Calculated properties

[DFT-r2SCAN] Ni₂Al₃ (I4/mmm), -1.2% uniaxial strain parallel to [100]: DOS within ~0.2 eV of EF = 0.248 states/eV per atom, ΔE vs. the undeformed cell = 0.398 meV atom⁻¹, uniaxial normal stress (compression negative) = -0.761 GPa